Simulation summary

Within DFT-LDA, a thin film exposing the (101) face of Au4 Fe1 (about 8 Å thick ({551} on the underlying cubic axes), with Hg for the outermost Au) is found to have a net magnetic moment of 0.6 μB per atom. Within r2SCAN meta-GGA, Ho1 S2 Tl1 (space group R-3m, no. 166) (remark: not the ground state) is found to have a net magnetic moment of 1.0 μB per atom.